| crystal | case | method | remark | result |
|---|---|---|---|---|
| near-interfacial V_O in an amorphous SiO2/InGaZnO4 bilayer, both layers amorphous | with the Fermi level at the a-InGaZnO4 VBM and O2 molecules as reference state, 1.5 Å into a-SiO2 from interface 2, 2 silicon neighbors | HISS | one site in one model; includes a wider rearrangement of the stack; the carrier is trapped on other atoms nearby; a lower state of another sort isn't counted; not converged with the cell's size; not checked against measurements | defect formation energy E_f for q = 0 5.05 eV |
| RuO(ads) on N-precovered Ru(0001) with an N areal density of 5.9 × 10^14 cm⁻² | 1.02 nm² of surface per periodic cell | rev-vdW-DF2 | this method missed its lab check on clean surfaces | formation energy (reference species: Ru(s), H2O(g), H2(g)) 1.37 eV; E_ads − E_ads(clean surface), positive if weaker 0.15 eV |
| near-interface Ge vacancy in a pseudomorphic Si0.5Ge0.5/Si(001) heterostructure | 4.9 Å into the Si0.5Ge0.5 from interface 1, at a site bonded to 2 Ge + 2 Si, Fermi level at the VBM of Si0.5Ge0.5, against Ge | HISS | one site in one model; not checked against measurements | defect formation energy E_f for q = 0 3.77 eV; defect formation energy E_f for q = -1 4.29 eV; defect formation energy E_f for q = -2 5.09 eV |
| F_O in low-density a-InGaZnO4 (5.53 g/cm³) | O site, original bond lengths Ga–O 1.90 Å, Zn–O 2.02 and 2.12 Å, In–O 2.11 Å, E_F at the CBM, referenced to ½F2 and ½O2 | r²SCAN | a learned potential made the glass; not checked against measurements; one site in one model | E^f (q = +1) -1.05 eV |